Computed values

With Boltzmann equation in r²SCAN, we obtain for Sc2PbS [R3m] a relative coherence contribution to the lattice thermal conductivity at 300 K (BTE, r2SCAN) of 1.07 % and a mean relative spectral width of the phonon modes at 300 K from Boltzmann transport theory at the r²SCAN level of 1.21 %.